According to DFT-r2SCAN, an O atom (bonded to 1 In and 2 Zn; 2.14 Å from the defect) at interstitial H (charge +1; as a hydroxyl; nearest metals Zn at 2.5 Å, Ga at 2.5 Å, In at 2.6 Å, Zn at 2.6 Å and In at 2.9 Å) in InGaZnO4 (amorphous) (remark: not checked against measurements; a learned potential made the glass; includes a lasting rearrangement of the glass; without the cell's charged background, about 0.2 eV higher per unit of positive charge; with the core hole its sign may differ) has an initial-state O 1s binding-energy shift (relative to its element's mean in the defect-free film) of -0.24 eV and an initial-state O 1s binding-energy shift (relative to the same atom without the defect) of 0.50 eV.